Computed values

formula, symmetry, case, method, remark, ω_max(Γ) [1/cm]
MgRbH2F, P4/mmm, -, r²SCAN, without LO-TO splitting, 1087
K2RbH2F, I4/mmm, (001) plane strained biaxially by -0.75%, GGA-PBEsol, without LO-TO splitting, 731
Co4Ir, R-3m, -, r²SCAN, without LO-TO splitting, 287
EuOH, R-3m, (0001) plane strained biaxially by -1.5%, PET-OMat-S (machine-learned potential), without LO-TO splitting, 866